formula & symmetry & case & functional & result \\
\hline
rutile iridium oxide & - & $\mathrm{Pb_{Ir}}$ defect, 1 in 8 & r²SCAN & DOS near E$_{F}$ (about ±0.4 eV) 0.459 states/eV per atom \\
Ag-Cu compound Ag$_{2}$Cu & P-3m1, trigonal & $\mathrm{V_{Cu}}$ (q = 0) defect (12-fold site), 36-atom cell & HSE & DOS near E$_{F}$ (about ±0.4 eV) 0.232 states/eV per atom \\
ytterbium nickel arsenide (YbNi$_{2}$As$_{2}$) & Fmmm, orthorhombic & - & HSE & DOS near E$_{F}$ (about ±0.4 eV) 0.359 states/eV per atom \\
ordered AgSnSi$_{1.5}$Ge$_{0.5}$Te$_{4}$ & C2/m, monoclinic & - & GGA-PBEsol & DOS near E$_{F}$ (about ±0.4 eV) 0.327 states/eV per atom; E$_{mix}$ (ref. AgSnGe$_{2}$Te$_{4}$ and AgSnSi$_{2}$Te$_{4}$, both P2/m) 3.294 meV atom⁻¹ \\
titanium boride (Ti$_{3}$B$_{4}$) & C2/m, monoclinic & $\mathrm{Ga_{B}}$ defect (3-fold site), 1 in 20 & GGA-PBEsol & DOS near E$_{F}$ (about ±0.4 eV) 0.401 states/eV per atom \\
Zr-Co-Sn compound Zr$_{6}$CoSn$_{2}$ & P-62m, hexagonal & $\mathrm{V_{Zr}}$ (q = 0) defect (14-fold site), 27-atom cell & HSE & DOS near E$_{F}$ (about ±0.4 eV) 0.736 states/eV per atom \\
nickel germanide (Ni$_{5}$Ge) & Cmme, orthorhombic & - & HSEsol & DOS near E$_{F}$ (about ±0.4 eV) 0.381 states/eV per atom; spin polarization near the Fermi level -29.48 %; maximum local spin moment 0.895 Bohr magnetons \\
Ti-Sn compound Ti$_{2}$Sn & P6$_{3}$/mmc, hexagonal & $\mathrm{W_{Ti}}$ defect (11-fold site), 1 in 24 & GGA-PBEsol & DOS near E$_{F}$ (about ±0.4 eV) 0.959 states/eV per atom \\